Formula & Symmetry & Functional & Remark & Maximum drift velocity of electrons at 600 K [10⁷ cm/s] \\
\hline
K$_{2}$GeAs$_{2}$ & #72 & ensemble Monte Carlo (on r2SCAN's valleys corrected by HSE06) & with couplings borrowed from higher states, still rising where the simulation ends & 0.191 \\
m-ZrO$_{2}$ & - & ensemble Monte Carlo (on r2SCAN's valleys corrected by HSE06) & still rising where the simulation ends & 0.659 \\